{"formula": "GeSi9", "sg": "R3m", "case": "Ga incorporated on the Ge sublattice, site fraction 1/4", "xc": "AM05", "remark": "doubtful", "net spin moment of the cell [μB]": 0.406, "largest spin moment on one atom [μB]": 0.037}
{"formula": "Fe2WHf", "sg": "P4/mmm", "case": "(110) slab, t_film = 8.5 Å", "xc": "PBEsol", "remark": "doubtful", "surface energy [J/m2]": 2.4}
{"formula": "Ge2SiH", "case": "two-dimensional (2D) nanosheet", "xc": "WC", "electron affinity [eV]": 3.7}
{"formula": "SnZnAsP", "sg": "Cc", "case": "neutral P-site vacancy, 32-atom supercell, referenced to the pure elements", "xc": "r2SCAN+D3(BJ)-ATM", "remark": "doubtful: it includes the strain energy of another functional's geometry", "formation energy [eV]": 2.0}